A two-dimensional crystal of Pt3SnS4Se4 (space group #8) (2-layer) was studied in HSE12+SOC, where its theoretical energy band gap equals 1.49 eV.

Within PBEsol+DMFT, a neutral vacant W site (site 2 of 2) in TaW2VS8 (space group #156) (calculated in a cell of 36 atoms) is found to have a highest long-lived on-site d-electron moment in the paramagnetic (PM) phase of 0.589 μB and a largest unscreened (instantaneous) d-shell local moment of 1.849 μB.

Pt5MnAs (space group #123) was studied in DFT (r2SCAN), where its volume equals 15.8 Å³/atom.

Within r2SCAN+SOC, TaSi2C3 (space group Cmc21) is found to have a ΔHf of -0.08 eV per atom.

Within r2SCAN+D3(BJ)-ATM, a neutral vacant Te site (site 2 of 3) in TaZrSeTe3 (space group #156) (calculated in a cell of 24 atoms) is found to have a density of electronic states g(E) within roughly 0.4 eV on either side of the Fermi level of 0.565 states/eV per atom.

TiHfGe (space group #69) was studied in DFT (r2SCAN), where its cell length a equals 5.340 Å, its b equals 5.343 Å, its lattice parameter c equals 14.79 Å, its mass density equals 9.409 g/cm^3, its mean nearest-neighbor separation equals 2.715 Å and its average distance d_avg from Hf to the 5 nearest atoms equals 2.768 Å.

TiZrHfN3 (space group #187) was studied in DFT (PBEsol), where its density of electronic states g(E) within roughly 0.4 eV on either side of the Fermi level equals 0.280 states/eV per atom.

CuRu4Zr5(110) (space group #123) (9.1-Å-thick slab) was studied in r2SCAN+SOC, where its theoretical energy band gap equals 0.00 eV.

CoTa5(100) (space group #65) (9.1-Å-thick slab) was studied in EAM (force field), where its surface formation energy equals 1.92 J m-2.

Cd substituting for In (site 6 of 6) in ZnIn6GeN8 (space group Pm) (1 in 12) was studied in r2SCAN+D3(BJ)-ATM, where its energy of substitution equals 2.35 eV.

MnSrSi (space group #129) was studied in PET-OMat-S (machine-learned potential) (remark: doubtful: it relaxed to a cell whose proportions differ from the given one's by over 8%), where its G_Hill equals 31.43 GPa, its Hill-averaged Young's modulus equals 75.70 GPa, its C11 equals 93.84 GPa, its C12 equals 14.09 GPa, its C13 equals 31.35 GPa and its C33 equals 50.60 GPa.

Within DFT (PBEsol), a neutral vacant N site (next to 6 Y) in GaSc2Y2N5 (space group #166) (vs. pure elements, 30 atoms/cell) is found to have a formation enthalpy of 3.74 eV.

Within DFT (PBEsol), a neutral vacant Ga site (4-fold site) in ordered BaIn2.5Ga1.5 (space group #115) (vs. pure elements, 30 atoms/cell) is found to have a formation enthalpy of 0.76 eV.

ordered Al0.25Sc0.5Ga0.25N (space group #10) was studied in DFT (r2SCAN), where its volume equals 10.1 Å³/atom.

Al2AgCuTe4 (space group #82) was studied in hybrid DFT (HSE06), where its mass density equals 5.242 g/cm^3, its mean nearest-neighbor separation equals 2.646 Å, its cell length a equals 6.208 Å, its lattice parameter c equals 12.10 Å, its average distance d_avg from Cu to the 4 nearest atoms equals 2.625 Å and its average distance d_avg from Ag to the 4 nearest atoms equals 2.777 Å.

Within DFT (PBEsol), an Ag substitutional on In (12-fold site) in Sn3Au2In2 (space group #107) (1 of 10 replaced) is found to have a cell length a of 3.252 Å, a lattice parameter c of 30.21 Å, a mean dopant-site bond length (CN = 12) of 3.329 Å and a ΔV_atom/V_atom of -1.128 %.